Calculated properties

| crystal | symmetry | theory | K<sub>0</sub> [GPa] |
|---|---|---|---|
| TiRuGe | P-6m2 | DFT (PBEsol) | 192 |